First-principles data

formula	system	theory	remark	vertical level above valence band of diamond (charge 0 to -1) [eV]	Franck-Condon shift in the final state of the 0 → -1 charge transition [eV]	vertical level above valence band of diamond (charge -1 to 0) [eV]	Franck-Condon shift in the final state of the -1 → 0 charge transition [eV]	ΔQ (0/-1) [amu^½ Å]
a C dangling bond (backed by three C) near the interface of SiO2 on diamond(111)	0.9 Å into the diamond from interface 1	HSE06	one site in one model; this method failed its lab check on Si and SiC	3.51	0.32	2.83	0.36	0.7